{"formula": "Pb2ZnWO6 (lead zinc tungsten oxide)", "sg": "C2", "xc": "r2SCANh", "heat of formation [eV per atom]": -1.8}
{"formula": "γ-NaFeO2", "xc": "r²SCAN", "heat of formation [eV per atom]": -1.8, "observed": "Na2Fe2O4 (phase not stated): formation enthalpy -1330.5 kJ/mol, or -1.7237 eV/atom (298 K)"}
{"formula": "BaTiSe3 (barium titanium selenide)", "sg": "Pna21", "xc": "r²SCAN", "heat of formation [eV per atom]": -1.8}
{"formula": "RbK2Cd3Sb3", "sg": "P-6m2", "xc": "HSEsol", "heat of formation [eV per atom]": -0.4}
{"formula": "MgSn2P2 (magnesium tin phosphide)", "sg": "R-3m", "xc": "rev-vdW-DF2", "heat of formation [eV per atom]": -0.2}
{"formula": "HgTiI3 (mercury titanium iodide)", "sg": "P-6c2", "xc": "r2SCAN+rVV10", "heat of formation [eV per atom]": -0.7}
{"formula": "In2Po2Te", "sg": "Cc", "xc": "r2SCAN+rVV10", "heat of formation [eV per atom]": -0.3}
{"formula": "Rb6O(O2)2", "sg": "R-3", "xc": "r2SCAN+rVV10", "heat of formation [eV per atom]": -1.1}
{"formula": "Cs3HgCd2As3", "sg": "P-62m", "xc": "HSEsol", "heat of formation [eV per atom]": -0.4}
{"formula": "NbVS2 (niobium vanadium sulfide)", "sg": "P21/m", "case": "spin-unpolarized", "xc": "r²SCAN", "heat of formation [eV per atom]": -1.1}
{"formula": "LiMgAg3Al", "sg": "I4/mmm", "xc": "r²SCAN", "heat of formation [eV per atom]": -0.2}
{"formula": "Ca4MgSb4", "sg": "Cmce", "xc": "r2SCAN+rVV10", "heat of formation [eV per atom]": -1.0}
{"formula": "U4Ir7Si6", "sg": "Im-3m", "xc": "r²SCAN", "heat of formation [eV per atom]": -0.9}
{"formula": "LiRuO3 (lithium ruthenium oxide)", "sg": "R3c", "xc": "r2SCAN+rVV10", "heat of formation [eV per atom]": -1.5}
{"formula": "CaHf(BO3)2", "sg": "P63/m", "xc": "r²SCAN", "heat of formation [eV per atom]": -3.2}
{"formula": "ZrI2", "sg": "Pmn21", "xc": "r2SCAN+rVV10", "heat of formation [eV per atom]": -1.0, "observed": "ZrI2 (phase not stated): formation enthalpy -259.41 kJ/mol, or -0.89619 eV/atom (298 K)"}
{"formula": "RaMnO2 (radium manganese oxide)", "sg": "Cmcm", "xc": "r2SCAN+rVV10", "heat of formation [eV per atom]": -2.3}
{"formula": "VReF6 (vanadium rhenium fluoride)", "sg": "R-3", "xc": "r2SCAN+U", "heat of formation [eV per atom]": -2.6}
{"formula": "KNa2BN2", "sg": "I4/mmm", "xc": "GGA-PBE", "heat of formation [eV per atom]": -0.5}
{"formula": "Ag2TiCl6", "sg": "R-3", "xc": "r2SCAN+rVV10", "heat of formation [eV per atom]": -1.3}
{"formula": "Y2MgPtO6 (yttrium magnesium platinum oxide)", "sg": "P21/c", "case": "spin-unpolarized", "xc": "r2SCAN+rVV10", "heat of formation [eV per atom]": -2.8}
{"formula": "FeCo2Ir2 intermetallic", "sg": "P63/mmc", "xc": "r²SCAN", "heat of formation [eV per atom]": 0.0}
{"formula": "La6NiAl2", "sg": "Immm", "xc": "r²SCAN", "heat of formation [eV per atom]": -0.2}
{"formula": "MgZnPt2O6 (magnesium zinc platinum oxide)", "sg": "R3", "xc": "r²SCAN", "heat of formation [eV per atom]": -1.3}
{"formula": "CsDyZnTe3", "sg": "Cmcm", "xc": "GGA-PBE", "heat of formation [eV per atom]": -1.1}
{"formula": "CaYCuS3 (calcium yttrium copper sulfide)", "sg": "Cmcm", "xc": "HSE", "heat of formation [eV per atom]": -1.8}
{"formula": "SrThI6 (strontium thorium iodide)", "sg": "P-31c", "xc": "r2SCAN+rVV10", "heat of formation [eV per atom]": -1.6}
{"formula": "Ni9O10 (nickel oxide)", "sg": "P-1", "xc": "r2SCAN+U", "heat of formation [eV per atom]": -1.1}
{"formula": "Lu2ZrO3F4", "sg": "Aem2", "xc": "r²SCAN", "heat of formation [eV per atom]": -4.1}
{"formula": "KCuPdSe5", "sg": "P21/m", "xc": "r²SCAN", "heat of formation [eV per atom]": -0.5}
{"formula": "K15Pb2 intermetallic", "sg": "I4/mmm", "xc": "r²SCAN", "heat of formation [eV per atom]": -0.1}
{"formula": "ScTi3C4 (scandium titanium carbide)", "sg": "Pm-3m", "xc": "GGA-PBE", "heat of formation [eV per atom]": -0.6}